According to PET-OMat-S+D3(BJ) (machine-learned potential), Mg2ZnI6 (space group C2/m) (remark: without LO-TO splitting) has a highest Γ-point phonon frequency of 256 cm^-1.